Computed values

At the r2SCAN level, a Ga atom (with a share of the trapped electrons; neighbours O at 1.83, 1.86 and 1.89 Å; nearest metal In at 2.63 Å; 3.99 Å from the defect) at interstitial H (charge -1; as a hydroxyl; nearest metals Ga at 2.2 Å, Ga at 2.3 Å, Ga at 2.6 Å, Zn at 2.7 Å and Ga at 2.8 Å) in a-InGaZnO$_{4}$ cooled at a rate of 270 × 10¹² K/s (remark: a learned potential made the glass; metals trap two of the electrons, and in HSE06 such forms are almost never as stable as charge +1; includes a lasting rearrangement of the glass) shows a Δn$_{s}$ in the atomic sphere relative to the same atom without the defect of 0.06.
According to ωB97M-V//ωB97X-D3(BJ), the I-loss channel forming SiH⁻ in DEA to gaseous SiHI (remark: not checked against measurements) has a thermochemical threshold at 0 K of 1.86 eV.
According to HSE06 on r²SCAN geometries, F-43m GaAs with [Si_Ga] = 1.4×10²¹ cm⁻³ (6.25% of Ga sites) (periodic array of neutral dopants, at the undoped r2SCAN lattice, no spin-orbit coupling) (remark: not checked against measurements) has a number of conduction electrons per impurity atom of 1 and a theoretical band gap of the pristine host of 1.300 eV.
According to HSE06-D3(BJ)//r²SCAN+rVV10, the reaction Hf* + PEt3(g) → Hf(PEt3)* at a top Hf atom (originally bonded to 6 F) on HfF$_{4}$ (100) (1.52 nm² cell) (remark: not checked against measurements) has a reaction energy of ligand uptake of -2.02 eV.
At the harmonic transition-state theory on rev-vdW-DF2 level, H transfer to the surface, SiH$_{3}$OC(CH$_{3}$)(CHC(CH$_{3}$)(O))* → SiH$_{2}$OC(CH$_{3}$)(CHC(CH$_{3}$)(O))* + H*, on Mo(321) (remark: this method missed its lab check on barriers; it probably has a faster way to split) shows a log10(k$_{rev}$/s⁻¹) at 300 °C, per site at unit coverages of -0.4 and a log10 of the reactive sticking coefficient at 300 °C of 0.0.
According to r²SCAN+rVV10, Lu-doped zinc-blende Al$_{0.83}$Sc$_{0.17}$N (8.33% of cations replaced) (stress-free, one quasi-random Al36Sc8Lu4N48 cell) has an effective coordination number of Al of 4.0, a d$_{mean}$(Al), bond length of 1.909 Å, an effective coordination number of Sc of 4.0, a d$_{mean}$(Sc), bond length of 2.069 Å, an effective coordination number of Lu of 4.0 and a d$_{mean}$(Lu), bond length of 2.142 Å.
According to PBE0-D3(BJ), the gas-phase reaction GaEt3(SMe2) → GaEt3 + Me2S (remark: this method missed its lab check) has a BDE_298 of 59.4 kJ/mol and an entropy of reaction at 298 K and 1 bar of 165 J/(mol K).
According to rev-vdW-DF2, a Cr monomer on the bare TiN(111) surface with Ti termination (remark: the program warned about an electronic state) has a nearest-neighbour distance to Ti at the saddle point for the most facile hop of 2.58 Å, a height above the topmost atom of the clean surface at the saddle point of the lowest-barrier hop of 2.07 Å, a Bader charge at the saddle point of the lowest-barrier hop of -0.35 e and an abs(μ$_{spin}$) on the adatom (Hirshfeld, easiest-hop saddle) of 3.92 μB.
At the transition-state theory on rev-vdW-DF2//r²SCAN+rVV10 level, the reaction HfCp(NMe2)3 → C11H22HfN3* + H* (by C-H scission; HfCp(NMe2)3 = (cyclopentadienyl)tris(dimethylamido)hafnium) at a full inhibitor layer of CF3COOH (bound by CF3COOH → C2O2F3* + ½ H2; 6.3 per nm²) on Ru(0001) (clean surface) (1.57 nm² cell, gas at 10 Pa) (remark: not checked against measurements; from a constrained structure, not a true saddle; the adsorbed precursor is ionized, so this holds only at about one per cell; the inhibitors move aside, over an unknown barrier; with estimated vibrations) shows an activation energy for reaction out of the adsorbed state from the Arrhenius equation at 250 °C of 5.43 eV and a log10[k(250 °C)/s⁻¹] for the adsorbed precursor state reacting of -44.0.
At the ωB97X-D3(BJ) level, the reactant complex of the gas-phase reaction Ru(C2H5)Cp(CO)2 + cyclo[OSiH2OSiH2OSiH2OSiH2] → Ru(OSiH2OSiH2OSiH2OSiH2CH2CH3)Cp(CO)2 (singlet; second reactant: a molecular model of a siloxane ring of four Si; surface modeled: silica) shows an interatomic distance R(Ru-C) for the bond cleaved during the reaction of 2.13 Å, a Mayer bond order of the reaction's scissile Ru–C bond of 0.91, an interatomic distance R(Si-O) for the bond cleaved during the reaction of 1.63 Å, a Mayer bond order of the reaction's scissile Si–O bond of 1.10, a Ru–O distance (bond formed in the reaction) of 4.18 Å and a MBO of the Ru–O bond that forms in the reaction of 0.00.
According to detailed balance with unit sticking on rev-vdW-DF2, HCl surface species on an MoSi$_{2}$(112) slab (tetragonal, Si-terminated) (remark: this method missed its lab check on binding energies) has a lg(k$_{des}$/s⁻¹) at T = 200 °C of 11.5, a lg(k$_{des}$/s⁻¹) at T = 300 °C of 11.9 and a lg(k$_{des}$/s⁻¹) at T = 400 °C of 12.1.
At the HSE06 level, nitrogen at an interstitial site in diamond cubic Si (in its lowest form at each charge) shows a relaxation volume in charge state 0 of 4.3 Å^3, a lowest (most negative or least positive) strain derivative of the formation energy among defect orientations, (001) biaxial tension, q = 0 of -122 meV/%, an upper bound over defect orientations of the formation energy change per unit tensile biaxial strain in the (001) plane, defect charge 0 of 143 meV/%, a strain derivative of the defect formation energy for uniaxial stress along [110] (tensile strain positive), charge state 0, minimum over defect orientations of -60 meV/% and a dE_f/dε for uniaxial stress ∥ [110] (ε > 0 in tension, q = 0, max. over orientations) of 137 meV/%.
At the a collision-limit estimate on PBE0-D3(BJ) with Lindemann falloff level, the gas-phase reaction Al(C2H5)F2 → Al(CH2)F2 + CH3 (remark: not checked against measurements) shows a common logarithm of an upper bound to k in s⁻¹ at 300 °C, N$_{2}$ bath gas at 100 Pa of -12.8.
According to HSE06, silver at an interstitial site in baddeleyite-type HfO$_{2}$ (net spin 1 μB at charge +2 and 0 μB at charge +1) (remark: one vibration describes it poorly; the host also self-traps holes; such barriers missed their lab check, and real ones can be far lower) has a classical activation energy for hole capture at charge +1, from the CC diagram of 0.00 eV and an activation barrier for capture of a hole at charge +1, Marcus model of 0.00 eV.
According to HISS, oxygen vacancy near the a-HfO$_{2}$/a-SiO$_{2}$ interface (2.7 Å into the amorphous HfO2 from interface 1, at a site bonded to 3 Hf, Fermi level at the VBM of amorphous HfO2, against O2 molecules) (remark: one site in one model; not converged with the cell's size; not checked against measurements) has a defect formation energy in charge state +1 of 1.96 eV.
According to PBEsol, Al divacancy in Al (space group Fm-3m) (remark: the same calculation in r2SCAN missed its lab check on diffusion in compounds, but not in pure metals) has a barrier height for migration of 0.32 eV, an activation energy of diffusion, formation plus migration of 1.85 eV and a diffusion barrier with the lowest metastable state along the pathway as the energy zero of 0.25 eV.
At the HSE06 on r²SCAN+rVV10 geometries level, Si-substituted ZrO$_{2}$ with the tetragonal P42/nmc structure and an Si cation fraction of 6.25% (clamped to the polar phase's (111) plane at -2% biaxial strain, in its own lowest orientation, one quasi-random Zr30Si2O64 cell) (remark: not checked against measurements) shows a theoretical VBM–CBM gap (counting any defect levels) of 5.7 eV.
According to transition-state theory on optB88-vdW//r²SCAN+rVV10, methoxo(methyl)bis(methylcyclopentadienyl)hafnium adsorbed on a full inhibitor layer of butanal (bound by butanal → C4H7O* + ½ H2; 4.0 per nm²), less one molecule per cell, on W(110) (clean surface) (1.48 nm² cell, gas at 10 Pa) (remark: not checked against measurements; with estimated vibrations) has a log₁₀ of the equilibrium fractional surface coverage of the undissociated molecule at 250 °C, reactions excluded of -3.1.
At the r²SCAN+rVV10 level, wurtzite-structure Ga$_{0.75}$Sc$_{0.25}$N with 12.5% of its cation sites occupied by B (stress-free, one quasi-random Ga30Sc12B6N48 cell, uniform polarization reversal through the layered hexagonal structure) shows a spontaneous polarization P$_{s}$ (half the switched charge along c) of 122.3 μC/cm², a mean anion displacement relative to the cations of 1.144 Å and an effective anion charge averaged over the switching path of -3.03 e.
At the PBEsol on r²SCAN+rVV10 geometries level, Mg on the Al site at the 180° domain boundary on the (10-10) plane in wurtzite AlN (the zigzag inversion boundary IDB*, charge -1, one defect per 185 Å² of wall, wall moving held flat) (remark: not checked against measurements; uncorrected for its images' field, which can attract the wall) shows an activation energy for the domain wall to step through the defect (easier direction) of 5.265 eV, a barrier to the wall stepping through the defect in the less favorable direction of 5.463 eV, an overall activation energy for the domain wall to cross the defect, easier direction of 5.680 eV and a maximum cumulative energy rise as the domain wall passes the defect, harder direction of 5.680 eV.
According to DD-RSH-CAM, B on Ge's site in Ge4Se3S (space group P-1) (an ordered alloy, on the 2i site with 3 Se neighbours at a mean 2.55 Å) (remark: this method missed its lab check) has an ε(+/-) − E$_{v}$ of 1.05 eV and an E$_{c}$ − ε(+/-) of 0.38 eV.
According to rev-vdW-DF2//r²SCAN+rVV10, bis(cyclopentadienyl)dimethylhafnium adsorbed on a full inhibitor layer of acetylacetone (enol) (bound by Hacac + NH2* → C5H7O2* + NH3; 3.4 per nm²) on amorphous Si3N4 with 4.3 NH2 and 4.3 NH per nm² (1.16 nm² cell) (remark: not checked against measurements; one patch of a glass that a learned potential made; the slab has a lower form) has a molecular ΔE$_{ads}$ (negative for binding) of -0.67 eV.
According to scalar-relativistic PBE0, an isolated pair of neutral Se and Mo atoms (lowest electronic state found, relative to the separate atoms) (remark: not checked against measurements) has a pair potential V(r) at r = 0.7 Å of 670.5 eV, a pair potential V(r) at r = 0.8 Å of 413.3 eV, a pair potential V(r) at r = 0.9 Å of 264.0 eV, a pair potential V(r) at r = 1 Å of 170.4 eV, a pair potential V(r) at r = 1.1 Å of 110.3 eV and a pair potential V(r) at r = 1.2 Å of 71.51 eV.
According to B2GP-PLYP-D3(BJ)//ωB97X-D3(BJ), the gas-phase dissociative electron attachment e⁻ + SiF3(OiPr) → SiF2(OiPr) + F⁻ (remark: not checked against measurements) has a thermochemical threshold at 0 K of 3.63 eV.